First-principles data

V_P (q = 0) (site 1 of 5) in In2Al6P5As3 (space group P3m1, trigonal) (48-atom simulation cell) was studied in r2SCAN+rVV10, where its largest spin moment on one atom equals 0.108 μB.